Computed values

compound & space group & system & method & remark & result \\
\hline
random wurtzite Ga0.833Sc0.167N alloy & - & - & r²SCAN & - & unit cell parameter a 3.242 Å; lattice constant c 5.206 Å; mean Ga-N bond length 1.956 Å; mean N-Sc bond length 2.073 Å \\
amorphous-phase InGaZnO4 & - & O atom (neighbours Ga at 1.81 Å (which has 4 O), Zn at 1.92 Å (4 O), Zn at 2.04 Å (5 O); 2.57 Å from the defect) at interstitial H (charge 0; as H on metal; nearest metals Zn at 1.7 Å, In at 2.2 Å, Ga at 2.7 Å, Ga at 3.1 Å and Ga at 3.2 Å) & HSE06 on r²SCAN geometries & a learned potential made the glass; the structure isn't a minimum in HSE06; this form is never the stable one in HSE06 & l = 0 component of the spin population in the atom's PAW augmentation sphere 0.003 electrons; p-projected spin density integrated over the atomic PAW sphere 0.131 electrons \\
an isolated pair of neutral F and Co atoms & - & lowest electronic state found, classical scattering by the repulsive part of the potential, Co striking F at rest, by laboratory energy & scalar-relativistic r²SCAN & not checked against measurements & nuclear stopping cross-section Sn(E) at E = 410 eV 334 eV Å²; nuclear stopping cross-section Sn(E) at E = 1231 eV 571 eV Å²; nuclear stopping cross-section Sn(E) at E = 4102 eV 944 eV Å²; nuclear stopping cross-section Sn(E) at E = 12306 eV 1290 eV Å² \\
monoclinic ZrO2 & P2_1/c, #14 & substitutional Al impurity at the Zr site, total magnetic moment 1 μB for q = 0 and 0 μB for q = -1 & DD-r²SCAN & the same atoms are lower as another defect; from an extrapolated curve; such values missed their lab check & relaxation energy in charge state 0, from the equilibrium geometry of charge state -1 1.36 eV; Huang–Rhys factor on the q = 0 potential energy surface, starting from the q = -1 structure 34 \\
otherwise H-covered Si(111) & - & band of the bend of SiH bonded to two Cl and Si (2 modes per cell) at the reacting site after the step SiH2Cl2(g) → SiHCl2* + H* (at two neighbouring top atoms (bare Si and bare Si)), 1.2 nm² cell & r²SCAN+rVV10 & not checked against measurements; this method's intensities are noisy on Si and Ge, and weak ones by twofold or more; the product may have lower forms & IR intensity per cell with the field normal to the surface 63 km/mol \\
La/W co-substituted Pca2₁ Hf0.5Zr0.5O2 (La on 12.5% of cation sites, W on 6.25% of cation sites) & - & zero external stress, random alloy modelled by one Hf13Zr13La4W2O64 SQS & r²SCAN+rVV10 & not checked against measurements & polycrystalline bulk modulus in the Hill approximation 179 GPa; G_VRH 83 GPa \\
third intermediate in the aqueous cleavage of the Si-N bond of SiH(NH2)2-NHSiH3 (a cluster model of hydrogen-rich nitride or polysilazane) by water & - & 3 further explicit waters, in pure water, associative path; at this point: adduct & B3LYP-D4/C-PCM & - & d(Si–N) for the bond to the leaving group 2.081 Å; Si–O bond distance (new bond) 1.603 Å; angle between the newly bound group and the leaving group at the reaction center 91 ° \\
rutile-type TiO2 with 1 substitutional Mg on the Ti sublattice and 1 vacancy on the O sublattice per 8-formula-unit cell & - & monodomain (001) epilayer, +2% biaxial strain, most stable arrangement identified, sp. gr. Cm, ideal rutile crystal axes a ≤ b, constant-strain conditions at 0 K & r²SCAN+rVV10 with PBEsol's Born charges and ε∞ & this method missed its lab check; functionals disagree on whether it's polar; the cell is polar, so this may be a frozen ferroelectric's response; undoped rutile TiO2 comes out much too soft & lowest eigenvalue of ε(0) 59.6; intermediate principal static dielectric constant 113; largest eigenvalue of the static dielectric tensor 116 \\
the (111)[1-10] symmetric tilt grain boundary in rutile SnO2 & - & - & r²SCAN & not checked against measurements & work of separation from the relaxed surface energies of the pristine crystal 3.23 J/m2; Griffith work of fracture of the perfect crystal on the boundary planes 4.26 J/m2 \\
polar orthorhombic (Pca21) Hf0.5Zr0.5O2 with Sm on 12.5% of the cation sites and compensating vacancies on 3.12% of the O sites & - & stress-free, one quasi-random Hf14Zr14Sm4O62 cell & r²SCAN+rVV10 & the polar phase is strongly distorted & direction-averaged clamped-strain static permittivity 27.5; static dielectric constant along the long a axis at fixed strain 22.2; clamped static relative permittivity along b 28.1; ε33^S (static, polar axis c) 32.2 \\
gas-phase dissociative ionization e⁻ + As(NMe2)3 → As(NMe2)2 + NMe2⁺ + 2 e⁻ & - & - & ωB97M-V//ωB97X-D3(BJ) & not checked against measurements; a ground state's spin is unsure; the ion is taken intact, though it has a lower isomer & 0 K thermochemical threshold energy 11.26 eV \\
a stack of α-In2Se3 (fourfold side up), α-In2Se3 (fourfold side down) and α-In2Se3 (fourfold side down) (bottom to top) in AcBbA CbBaC AbBcA stacking & - & sites lettered from the bottom, anions in capitals & r²SCAN+rVV10 & not checked against measurements; rough, as the gap is nearly or fully closed & top of the valence band at 0.30 of the distance from Γ to M referred to the vacuum level above -6.705 eV; layer-resolved VBM weight (layer 1, numbered bottom to top) 0.00 %; layer-resolved VBM weight (layer 2, numbered bottom to top) 0.00 %; layer-resolved VBM weight (layer 3, numbered bottom to top) 100 %; CBM at Γ vs. vacuum (top surface) -6.695 eV; layer-resolved CBM weight (layer 1, numbered bottom to top) 43 % \\
interstitial H in the GeO2/Ge(001) interface region & - & 1.7 Å into the amorphous GeO2 from interface 1, bonded to 1 O at charge +1, bonded to 1 H at charge -1, Fermi level at the VBM of Ge, against H2 molecules & HSE & one site in one model; its rebonding leaves an atom further out short of a bond; the defect moves or rebonds away from this site; its depth differs with its charge; not checked against measurements & E^f (q = -1) 0.84 eV \\
W(110) (clean surface) & - & isopropanol adsorbed, 1.13 nm² supercell & rev-vdW-DF2//r²SCAN+rVV10 & this method missed its lab check on desorption & molecular E_ads, negative for exothermic adsorption -1.04 eV \\
bare Cu(111) slab & - & O atom (in CO; bonded to C) of reacted Cr(CO)6 (split into C5CrO5 (on Cu) and CO (on Cu)), surface coverage 1.14 nm⁻² & RPBE ΔSCF on r²SCAN+rVV10 geometries & not checked against measurements; other products may be lower & ΔBE(O 1s) vs. O bonded to C in Cr(CO)6(g) (adsorbate-free surface work function Φ added) -2.46 eV \\
CsCl-type IrAl(110) / about 10 Å of melt-quenched TiN / CsCl-type IrAl(110) junction & - & lowest-energy structure of 3 small-cell samples, stack written from bottom to top, close-packed directions parallel & RPBE & the same calculation in r2SCAN missed its lab check; a learned potential made the glass & minimum rigid work of separation over all cuts 2.64 J/m2; W_sep (relaxed) at the weakest rigid cut 2.05 J/m2; rigid work of separation (between the lower IrAl and the TiN) 3.34 J/m²; rigid work of separation (between the TiN and the upper IrAl) 2.64 J/m² \\
Hf–O bond cleavage in Hf(OH)3-OHf(OH)3 (a cluster model of HfO2) by NH3 in aqueous solution & - & 3 additional explicit water molecules, 1 M etchant, pathway in which the metal first binds the incoming group & PBE0-D3(BJ)/SMD//B3LYP-D4 & this method missed its lab check; the change with temperature is unreliable; the metal has fewer neighbors than in many solids, so may react far more easily than its film; the metal may hold too few waters; ωB97M-V's barriers on metals are below measured ones; forms with a further bridge, which can be much lower, were left out & log10(k_Eyring/s⁻¹) per bond at 80 °C with 1 mol/L etchant 3.8 \\
HCHO/m-HfO2(-111) (clean surface) & - & intact molecule, surface coverage 0.76 nm^-2 & ωB97M-V//r²SCAN+rVV10 & a bond of the surface opens & E_slab+ads − E_slab − E_ads,free -1.81 eV \\
amorphous SiO2 with 2.1 OSiMe3 and 2.1 OH per nm² & - & etch step (*O)3Si(OH) + HCl(g) → (*O)2SiCl(OH) + *OH (HCl breaking the Si-O back bond), at the Si that starts bonded to O at 1.61, O at 1.61, O at 1.62 and O at 1.65 Å, whose 1.65 Å bond breaks, 1.45 nm² cell & HSE06-D3(BJ)//r²SCAN+rVV10 with a ωB97M-V cluster correction & not checked against measurements; one patch of a glass that a learned potential made; one site of one small amorphous model; the reference surface relaxed to a lower form & adsorption energy E_ads before reaction (negative = exothermic) -0.31 eV; product energy minus the sum of the isolated reactant energies 1.50 eV \\
amorphous Si3N4, surface groups: 4.3 NH2/nm² + 4.3 NH/nm² & - & reaction RuO4 → RuO4* (in which the surface's Si-N bond parts) at a full inhibitor layer of butyltrihydroxysilane (bound by Si(nBu)(OH)3 + NH2* → SiC4H11O3* + NH3; 3.4 per nm²), less one molecule per cell,, 1.16 nm² supercell & rev-vdW-DF2//r²SCAN+rVV10 & not checked against measurements; a structure isn't fully relaxed; from a constrained structure, not a true saddle; its edge-sharing tetrahedra may be unusually reactive; one patch of a glass that a learned potential made; other bonds change too; the reference layer relaxed to a lower form; the slab has a lower form & apparent barrier (transition state vs. separated reactants) 3.74 eV; activation barrier relative to the adsorbed state 4.49 eV; shift of the transition-state energy by the inhibitor, inhibited less uninhibited surface, each at its best site 3.42 eV \\
amorphous InGaZnO_x (In/Ga/Zn molar ratio 3/1/2) & - & Ga atom (bonded to 5 O; 3.95 Å from the defect) at an O vacancy holding one H (charge -1; as H on metal; the missing O was bonded to 2 In, 1 Ga and 1 Zn; nearest metals Zn at 1.9 Å, Ga at 2.0 Å, In at 2.1 Å, In at 2.4 Å and Ga at 3.4 Å) & HSE06 on r²SCAN geometries & such values missed their lab check; a learned potential made the glass; it may ionize in a larger cell; metals trap two of the electrons, and in HSE06 such forms are almost never as stable as charge +1 & nuclear quadrupole coupling constant C_Q of ⁷¹Ga -23.7 MHz \\
two-atom system of uncharged Na and Co in free space & - & state: lowest found, energy reference: free atoms & scalar-relativistic ωB97M-V & not checked against measurements & pair interaction energy at an interatomic distance of 0.15 Å 10118.2 eV; pair interaction energy at an interatomic distance of 0.2 Å 5754.7 eV; pair interaction energy at an interatomic distance of 0.25 Å 3627.5 eV; pair interaction energy at an interatomic distance of 0.3 Å 2451.3 eV; pair interaction energy at an interatomic distance of 0.35 Å 1650.0 eV; pair interaction energy at an interatomic distance of 0.4 Å 1133.5 eV \\
Nb(NtBu)(NEt2)3 adsorbed on hydroxylated α-Al2O3(0001), with 15.3 bridging OH per nm² & - & intact molecule, surface coverage 0.73 nm^-2 & r²SCAN+rVV10 & - & q_ads (Bader, net) 0.01 e; adsorbate-induced shift of the vacuum level -0.19 eV \\
SiH/Ni(111) & - & surface cell area 0.85 nm² & rev-vdW-DF2 & not checked against measurements; at best metastable in rev-vdW-DF2; lies above a mixture of thinner and denser layers in rev-vdW-DF2 & E_f per adsorbate at 16.5 nm⁻² (average, referenced to SiH4(g) and H2(g)) -0.45 eV \\